According to rev-vdW-DF2, an ordered monolayer of the carboxylic acid C13H26O2 (R-COOH → RCOO* + ½ H2, R = dodecyl) on (110) face of bare tantalum (coverage 4.35 molecules nm⁻², 1 per surface cell) (remark: a carboxylate has bent over, and binds through its carbon too) has a ⟨N_bonds⟩ (molecule–surface) of 9 per molecule.